compound & space group & functional & remark & energy of mixing from Ca2GeO4 and Pb2GeO4 in the Fddd structure [meV/atom] \\
\hline
CaPb3Ge2O8 & C2 & HSE06 & doubtful: the cell and its end members may not have kept one structure & -0.037 \\